Formula & System & Method & Remark & Average oxygen Born charge along a [e] & avg. O Born effective charge (BEC, bb component) [e] & avg. O Born effective charge (BEC, cc component) [e] \\
\hline
Sr5Ti4O13 in the Ruddlesden-Popper structure with lanthanum on strontium sites and aluminum on titanium sites (1 La and 1 Al in 2 formula units) & lowest arrangement found, stress-free, space group C2, the ideal Ruddlesden-Popper cell's axes a ≤ b & PBEsol on r2SCAN+rVV10 geometries & not checked against measurements & -3.03 & -3.00 & -2.86 \\